Simulation summary

Task: estimate the r2SCAN meta-GGA result for a (0001)-oriented surface of Al3 C3 Sc1 (P63/mmc, No. 194) (remark: may be polar).
Answer: surface energy 1.9 J/m2

Task: estimate the r2SCAN meta-GGA result for the (120) surface of NpRuGa2 (P21/m).
Answer: surface energy 1.2 J/m2